hexagonal AlB$_4$Mg (P6/mmm), (11$\bar{2}$0)-oriented surface, 4.5 Å thick | r²SCAN | electronic DOS in a window of about ±0.2 eV centered on the Fermi energy: 0.264 states/eV per atom
tetragonal Al$_4$CoIrNi$_2$ (I4mm), (100)-oriented surface, 8.0 Å thick | r²SCAN | electronic DOS in a window of about ±0.2 eV centered on the Fermi energy: 0.523 states/eV per atom
hexagonal AuLaSn (P6$_3$mc), (11$\bar{2}$0)-oriented surface, 7.1 Å thick | r²SCAN | electronic DOS in a window of about ±0.2 eV centered on the Fermi energy: 0.694 states/eV per atom
MgPd$_2$Sc$_3$, film with its surfaces parallel to the (110) planes, thickness t ≈ 12 Å | vdW-DF-C09 | electronic DOS in a window of about ±0.2 eV centered on the Fermi energy: 0.899 states/eV per atom
AuCuIn (I4/mmm), (001) surface, 20.4 Å film | r2SCAN+SOC (remark: doubtful) | electronic DOS in a window of about ±0.2 eV centered on the Fermi energy: 0.331 states/eV per atom
orthorhombic Al$_5$BaNiPt (Imm2), (100)-oriented surface, 10.3 Å thick | r2SCAN+rVV10 | electronic DOS in a window of about ±0.2 eV centered on the Fermi energy: 0.523 states/eV per atom
tetragonal FeMn$_3$Ni$_2$ (P4/mmm) | LDA+SOC | electronic DOS in a window of about ±0.2 eV centered on the Fermi energy: 1.207 states/eV per atom | largest single-site spin moment (m$_{max}$): 3.205 Bohr magnetons | largest orbital moment magnitude on any atom: 0.045 Bohr magnetons
Cu3Sn (Pm-3m) | PBEsol | electronic DOS in a window of about ±0.2 eV centered on the Fermi energy: 0.276 states/eV per atom | Fermi velocity averaged over the Fermi surface: 10.94 10⁵ m/s
orthorhombic KNi$_2$P$_2$Sb$_2$ (Immm), (100)-oriented surface, 6.3 Å thick | r²SCAN | electronic DOS in a window of about ±0.2 eV centered on the Fermi energy: 0.572 states/eV per atom
SrCu2As2 (P4/nmm), (100) surface, 4.2 Å film | HSE12s | electronic DOS in a window of about ±0.2 eV centered on the Fermi energy: 0.329 states/eV per atom
tetragonal PtTi$_4$Zn (P4/mmm), (101)-oriented surface, 8.9 Å thick | PBEsol | electronic DOS in a window of about ±0.2 eV centered on the Fermi energy: 1.031 states/eV per atom
tetragonal CoFeSb$_2$Ti$_2$ (I$\bar{4}$2d), (110)-oriented surface, 8.3 Å thick | GAM | electronic DOS in a window of about ±0.2 eV centered on the Fermi energy: 0.616 states/eV per atom | spin polarization near the Fermi level: -46.99 % | largest single-site spin moment (m$_{max}$): 2.252 Bohr magnetons
Zr2CoGa (P21/m), (010) surface, 3.7 Å film | HSE06 | electronic DOS in a window of about ±0.2 eV centered on the Fermi energy: 0.439 states/eV per atom
Ti3AlO (No. 63), (110)-oriented surface, 11.6 Å slab | r²SCAN | electronic DOS in a window of about ±0.2 eV centered on the Fermi energy: 0.770 states/eV per atom
rhombohedral CoNiSi$_3$Ta (R3m), (11$\bar{2}$0)-oriented surface, 5.8 Å thick | LDA | electronic DOS in a window of about ±0.2 eV centered on the Fermi energy: 0.443 states/eV per atom
Y4Ge2N (I4/mmm) | HSE06 | electronic DOS in a window of about ±0.2 eV centered on the Fermi energy: 0.615 states/eV per atom